VP2 (C2/m), r2SCAN structure, axes b < c < a by HSE06 + Boltzmann transport with a constant mean free path (remark: the same calculation in r2SCAN missed its lab check; its Fermi surface is small, so slight doping could change this greatly; a component's sign depends on the scattering that is assumed) => directional mean of the ordinary Hall coefficient for ω_cτ ≪ 1 at 295 K (R_H < 0 for electrons) 14.6 ×10⁻¹⁰ m³/C